First-principles data

| crystal | symmetry | case | theory | remark | log10 of the vacancy concentration per host atom required to trap 50% of the C at 100 °C | log10 of the vacancy concentration per host atom required to trap 50% of the C at 400 °C | log10 of the vacancy concentration per host atom required to trap 50% of the C at 800 °C |
|---|---|---|---|---|---|---|---|
| columbium | Im-3m | C at a vacancy trap site | RPBE on rescaled r²SCAN geometries | not checked against measurements | -5.8 | -3.6 | -2.6 |
| titanium trialuminide | I4/mmm | carbon trapped by the aluminum vacancy, energetically preferred site on the Al sublattice | RPBE on rescaled r²SCAN geometries | not checked against measurements | -7.6 | -4.6 | -3.3 |
| copper dialuminide | I4/mcm | carbon trapped by the aluminum vacancy | RPBE on rescaled r²SCAN geometries | not checked against measurements | -4.3 | -2.7 | -2.0 |
| gold dialuminide | Fm-3m | carbon trapped by the aluminum vacancy | RPBE on rescaled r²SCAN geometries | not checked against measurements | -16.7 | -9.7 | -6.5 |
| titanium monosilicide | Pnma | carbon trapped by the titanium vacancy | r²SCAN+rVV10 on rescaled r²SCAN geometries | not checked against measurements | -6.7 | -3.7 | -2.3 |
| dinickel silicide | Pnma | carbon trapped by the silicon vacancy | PBEsol on rescaled r²SCAN geometries | not checked against measurements | -21.8 | -12.5 | -8.2 |
| copper | Fm-3m | C at a vacancy trap site | r2SCAN meta-GGA | not checked against measurements | -3.4 | -2.4 | -1.9 |
| OsAl | Pm-3m | carbon trapped by the osmium vacancy | PBEsol on rescaled r²SCAN geometries | not checked against measurements | -2.9 | -2.0 | -1.6 |